compound, space group, method, result
Pd7Bi2, "P42/mnm, tetragonal", DFT (r2SCAN), states at Fermi level with spin-orbit coupling 0.52 per eV per atom
Ca8PdAu2, Cm, DFT (r2SCAN), mean Bader basin volume (Ca) 21.9 Å³; mean Bader basin volume (Pd) 57.9 Å³; mean Bader basin volume (Au) 60.8 Å³
Sr3Zn2In4, "C2/m, monoclinic", DFT (r2SCAN), resistivity times mean free path along worst axis 35.1 ×10⁻¹⁶ Ω m²
PdPt4Au4, "I4/mmm, tetragonal", DFT (r2SCAN), states at Fermi level with spin-orbit coupling 0.79 per eV per atom
Ti2V3C4, C2/m, DFT (r2SCAN), absorption of a small sphere in water (400 to 700 nm) 13 μm²/μm³; absorption of a small sphere in water (700 to 1350 nm) 5.2 μm²/μm³
HgZn2Se3, "Cc, monoclinic", r²SCAN+rVV10 shifted to the HSE06 gap, refractive index at 589 nm (at 18° from c) 2.89; refractive index at 589 nm (along b) 2.93; refractive index at 589 nm (at 37° from a) 2.95
Ba6IrS2Br3, "C2/m, monoclinic", r²SCAN+rVV10, energy of formation -1.83 eV/atom
Ni2H, P-3m1, DFT (r2SCAN), absorption of a small sphere in water (400 to 700 nm) 21 μm²/μm³; absorption of a small sphere in water (700 to 1350 nm) 4.7 μm²/μm³
AlGe, "Cm, monoclinic", DFT (r2SCAN), energy of formation 0.11 eV/atom
Hf4C2N, C2/m, DFT (r2SCAN), resistivity times mean free path along worst axis 22.0 ×10⁻¹⁶ Ω m²
Li2MnBr5, "Cm, monoclinic", r²SCAN+U+rVV10, calculated band gap 0.72 eV
CoWO3F2, "Cmcm, orthorhombic", r²SCAN+U, net moment 0.00 μB/atom